Within r2SCAN, Cu2NiGeS4 [C2] is found to have a volume of 17.9 Å^3/atom.
Within r2SCAN, TaNiPtZn [F-43m] is found to have a DOS(EF) of 0.74 per eV per atom.
Within r2SCAN+U+rVV10, Ca3Cu2O4Br2 [I4/mmm] is found to have a largest sphere-integrated spin magnetic moment of 0.57 μB.
Within r2SCAN, CrNi12Zn3 [P4/mmm] is found to have a magnetisation μ0M of 0.17 T and a spin polarization of the density of states at the Fermi level of -72 %.
Within r2SCAN, Li2MgZrO4 [I-4m2] is found to have an energy separation between the two highest valence bands of 0.39 eV.
Pt12Ga3Sn [P4/mmm] was studied in r2SCAN, where its nearest-neighbour bond length d(Pt–Ga) equals 2.74 Å, its smallest platinum–platinum separation d_min equals 2.75 Å and its nearest-neighbour bond length d(Pt–Sn) equals 2.78 Å.
Within r2SCAN, K2Na2Eu4Ta2O13 [C2/c] is found to have an elastic stiffness constant C11 of 133 GPa, an elastic stiffness constant C12 of 52.6 GPa, an elastic stiffness constant C13 of 61.7 GPa, an elastic stiffness constant C22 of 199 GPa, an elastic stiffness constant C23 of 49.2 GPa and an elastic stiffness constant C33 of 165 GPa.
InGa2NpCl6 [R3] was studied in r2SCAN+rVV10, where its magnetisation μ0M equals 0.16 T.
disodium phosphate [P21/c] was studied in r2SCAN shifted to the HSE06 gap, where its optical absorption edge at 1 μm⁻¹ (direct transitions only) equals 7.53 eV, its theoretical onset energy in excess of the band gap Eg equals 0.77 eV, its optical absorption edge at 10 μm⁻¹ (direct transitions only) equals 8.46 eV, its α_direct at λ = 589 nm equals 0.00 per μm and its theoretical maximum power conversion efficiency of a 0.5 μm thick solar cell from direct absorption equals 0.0 %.
Within r2SCAN+rVV10, Ba2PtGaN [P21/m] is found to have a Vzz(Ga) of 12.0 ×10²¹ V/m², a η of the EFG at Ga of 0.59, a magnitude of the Ga quadrupole coupling constant of 49.5 MHz, a highest nuclear quadrupole resonance frequency of gallium of 26.2 MHz, a Vzz(N) of 1.22 ×10²¹ V/m² and a η of the EFG at N of 0.99.
Within r2SCAN, MnCoPdGa [F-43m] is found to have an interband part of Im ε(ω) at a photon energy of 3 eV of 12 and an interband part of Im ε(ω) at a photon energy of 5 eV of 6.6.
Within r2SCAN+rVV10, C13H11AgClN3 [P-1] is found to have an average Bader volume per Ag atom of 24.2 Å3, an average Bader volume per C atom of 10.3 Å3, an average Bader volume per N atom of 13.0 Å3, an average Bader volume per H atom of 6.1 Å3 and an average Bader volume per Cl atom of 29.7 Å3.